DFT results

| Formula | System | Functional | Remark | Result |
|---|---|---|---|---|
| p(2×2)-O/Ir(111) (0.25 ML, fcc hollow) | Cl atom (bonded to Mo, and to Ir of the surface; Cl-Mo 2.54 Å, Cl-surface Ir 2.41 Å) of intact adsorbed MoOCl4, surface concentration Γ = 0.98 nm⁻² | RPBE ΔSCF on r²SCAN+rVV10 geometries | not checked against measurements; at best metastable, as a reacted form is lower | BE(Cl 2p3/2) + Φ(adsorbate-free surface) − BE(Cl 2p3/2, Cl bonded to Mo in MoOCl<sub>4</sub> gas) -2.02 eV |
| hydroxylated m-ZrO<sub>2</sub>(-111) slab with 4.5 bridge-bonded OH per nm² of surface | Cl atom (bonded to Al, and to Zr of the surface) of intact adsorbed AlCl3, surface concentration Γ = 0.75 nm⁻² | PBEsol ΔSCF on r²SCAN+rVV10 geometries | not checked against measurements; a bond of the surface opens | Cl 2p3/2 binding energy shift relative to Cl bonded to Al in gas-phase AlCl<sub>3</sub> -2.90 eV |
| pristine AlN (10-10) facet | Cl atom (bonded to Si, and to Al of the surface; one of 2 alike) of intact adsorbed Si2Cl6, surface concentration Γ = 1.08 nm⁻² | r²SCAN ΔSCF on r²SCAN+rVV10 geometries | not checked against measurements; at best metastable, as a reacted form is lower | Cl 2p3/2 binding energy shift relative to Cl bonded to Si in gas-phase Si<sub>2</sub>Cl<sub>6</sub> -0.19 eV; initial-state contribution to the chlorine 2p3/2 chemical shift from chlorine bonded to silicon in Si<sub>2</sub>Cl<sub>6</sub> vapour 1.21 eV; final-state term of ΔBE(Cl 2p3/2) vs. gas-phase Si<sub>2</sub>Cl<sub>6</sub> (reference Cl bonded to Si) -1.40 eV |
| α-cristobalite SiO<sub>2</sub> (101) with silanol number α<sub>OH</sub> = 4.9 nm⁻² (single silanols) | Cl atom (bonded to Nb; Cl-Nb 2.36 Å; one of 4 alike) of intact adsorbed NbCl5, surface concentration Γ = 0.61 nm⁻² | PBEsol ΔSCF on r²SCAN+rVV10 geometries | not checked against measurements | Cl 2p3/2 chemical shift referenced to gas-phase NbCl<sub>5</sub>, mean of 5 Cl bonded to Nb -1.18 eV |
| bare Si(100) in the p(2×2) buckled-dimer reconstruction | Cl atom (bonded to Si of the surface; one of 2 alike) of reacted MoCl5 (split into Cl3Mo (on Si) and 2 × Cl (on Si)), surface concentration Γ = 0.85 nm⁻² | HSE06 ΔSCF on r²SCAN+rVV10 geometries | not checked against measurements; other products may be lower | Cl 2p3/2 binding energy shift relative to Cl bonded to H in gas-phase HCl -3.42 eV |
| bare (0001) surface of α-Al<sub>2</sub>O<sub>3</sub> | Cl atom (in Cl5W; bonded to W, and to Al of the surface; Cl-W 2.87 Å, Cl-surface Al 2.23 Å) of reacted WCl6 (split into Cl5OW (with O from the slab, on Al) and Cl (on Al)), surface concentration Γ = 0.73 nm⁻² | PBEsol ΔSCF on r²SCAN+rVV10 geometries | not checked against measurements; other products may be lower | Cl 2p3/2 binding energy shift relative to Cl bonded to W in gas-phase WCl<sub>6</sub> -1.84 eV |
| bare, unpassivated (001) surface of the monoclinic polymorph of HfO<sub>2</sub> | Cl atom (in Cl3Si; bonded to Si; one of 2 alike) of reacted SiCl4 (split into Cl3Si (on Hf and O) and Cl (on Hf)), surface concentration Γ = 0.95 nm⁻² | PBEsol ΔSCF on r²SCAN+rVV10 geometries | not checked against measurements; the surface is metastable, as it has a lower form; includes a rearrangement of the slab; other products may be lower | Cl 2p3/2 binding energy shift relative to Cl bonded to Si in gas-phase SiCl<sub>4</sub> -0.69 eV |
| hydroxylated bixbyite In2O3(111), with 3.4 bridging OH per nm² | Cl atom (in Cl3Hf; bonded to Hf; accepting an H bond from O; one of 2 alike) of reacted HfCl4 (split into Cl3Hf (on In and O) and Cl (on In)), coverage 0.56 per nm² | r²SCAN ΔSCF on r²SCAN+rVV10 geometries | not checked against measurements; other products may be lower | Cl 2p3/2 binding energy shift relative to Cl bonded to Hf in gas-phase HfCl<sub>4</sub> -3.44 eV; initial-state contribution to the chlorine 2p3/2 chemical shift from chlorine bonded to hafnium in HfCl<sub>4</sub> vapour -2.26 eV; final-state term of ΔBE(Cl 2p3/2) vs. gas-phase HfCl<sub>4</sub> (reference Cl bonded to Hf) -1.18 eV |